With r2SCAN, we obtain for In₄SnS₈ (R3m) (temperature: 300, doping: 20) a Nv*K* for electrons (n = 10²⁰ cm⁻³, T = 300 K) of 0.7, a peak σS² along the most favorable axis relative to σS² along the least favorable axis at equal n-type doping (300 K) of 1.4, a p-type Nv*K* at 300 K and a carrier density of 10²⁰ cm⁻³ of 4.5 and a p-type PF_best/PF_worst at 300 K and the optimal doping for the best axis of 1.4. With r2SCAN, we obtain for RbInTe₂ (I4/mcm) (temperature: 300, doping: 20) a Nv*K* for electrons (n = 10²⁰ cm⁻³, T = 300 K) of 1.6, a peak σS² along the most favorable axis relative to σS² along the least favorable axis at equal n-type doping (300 K) of 1.5, a p-type Nv*K* at 300 K and a carrier density of 10²⁰ cm⁻³ of 1.1 and a p-type PF_best/PF_worst at 300 K and the optimal doping for the best axis of 1.5. With r2SCAN, we obtain for telluronevskite (Bi3TeSe2) (P-3m1) (temperature: 300, doping: 20) a Nv*K* for electrons (n = 10²⁰ cm⁻³, T = 300 K) of 5.1, a peak σS² along the most favorable axis relative to σS² along the least favorable axis at equal n-type doping (300 K) of 3.9, a p-type Nv*K* at 300 K and a carrier density of 10²⁰ cm⁻³ of 5.3, a p-type PF_best/PF_worst at 300 K and the optimal doping for the best axis of 29.8 and a two-signed S(300 K) of -12 uV/K. Calculations on LuAl3C3 (P63/mmc) (temperature: 300, doping: 20) with r2SCAN yield a Nv*K* for electrons (n = 10²⁰ cm⁻³, T = 300 K) of 4.3, a peak σS² along the most favorable axis relative to σS² along the least favorable axis at equal n-type doping (300 K) of 2.8, a p-type Nv*K* at 300 K and a carrier density of 10²⁰ cm⁻³ of 1.4 and a p-type PF_best/PF_worst at 300 K and the optimal doping for the best axis of 6.2. Calculations on FeSi-type RuSi (P213) (temperature: 300, doping: 20) with r2SCAN yield a Nv*K* for electrons (n = 10²⁰ cm⁻³, T = 300 K) of 14.1, a peak σS² along the most favorable axis relative to σS² along the least favorable axis at equal n-type doping (300 K) of 1.0, a p-type Nv*K* at 300 K and a carrier density of 10²⁰ cm⁻³ of 2.9 and a p-type PF_best/PF_worst at 300 K and the optimal doping for the best axis of 1.0.